First-principles data

Q: What does DFT (r2SCAN) give for ZnMg2 (space group I4/mcm)?
A: The bulk elastic modulus is 51 GPa.

Q: What does DFT (r2SCAN) give for Sn4Ir3RhLa2 (space group P-4m2)?
A: The bulk elastic modulus is 133 GPa.